{"formula": "La3YLu2O9", "sg": "P3m1", "xc": "HSE", "calculated band gap E_g [eV]": 5.33}